DFT results

Formula, Space group, Theory, ε′(633 nm), Imaginary part of the dielectric function at 633 nm
Zr₃O, "R3̄c, No. 167", r2SCAN meta-GGA, 3.8, 22
Pd2ZrAl, R-3m, r2SCAN meta-GGA, 0.91, 11
CuAuGa2Se4, I-42m, r2SCAN meta-GGA, 7.9, 5.2
Ti₄Zn₂CN, "P3̄m1, No. 164", r2SCAN meta-GGA, 1.8, 14
TiCuGe, "Pnma, No. 62", r2SCAN meta-GGA, 4.0, 19
Sr₂Mg₃Rh₂, "C2/m, No. 12", r2SCAN meta-GGA, -6.2, 12
Ti₂NbMo₃, "Imma, No. 74", r2SCAN meta-GGA, -2.1, 18
Ag₃Au₄Al, "P4/mmm, No. 123", r2SCAN meta-GGA, -20, 11
La₃Pd₂Ga₉, "Immm, No. 71", r2SCAN meta-GGA, 0.64, 31
SrPtZn₄, "P6̄m2, No. 187", r2SCAN meta-GGA, -11, 12
Y₃Cu₅, "Cmcm, No. 63", r2SCAN meta-GGA, -12, 12
Ba₂MgAu₃Ga₄, "P4̄m2, No. 115", r2SCAN meta-GGA, -7.1, 16
HfRh₄Zn₂In, "P4/mmm, No. 123", r2SCAN meta-GGA, 4.6, 21
La₂Cu₄Ga₃Si, "P4̄m2, No. 115", r2SCAN meta-GGA, -5.1, 16
NbNi₉Ga₂, "P4/mmm, No. 123", r2SCAN meta-GGA, -9.2, 28
CaAg₄Au, "F4̄3m, No. 216", r2SCAN meta-GGA, -13, 10
AgBiSn₂Se₄, "P2/m, No. 10", r²SCAN+rVV10, -0.43, 30
HfRuPtAl, "I4̄m2, No. 119", r2SCAN meta-GGA, 14, 18
ScGeSe, P4/nmm, r2SCAN meta-GGA, 2.1, 8.8
Pd₂CuAl₃, "P3̄m1, No. 164", r2SCAN meta-GGA, -1.3, 8.8
Sr₃Ag₄Au₂, "C2/m, No. 12", r2SCAN meta-GGA, -5.8, 13
InGe₆Se₈, "R3̄, No. 148", r²SCAN+rVV10, 14, 8.1
PdCu₅Al₂, "Pbam, No. 55", r2SCAN meta-GGA, -9.2, 6.1
Zr₆Pt₇Ga₁₆, "Fm3̄m, No. 225", r2SCAN meta-GGA, 6.8, 25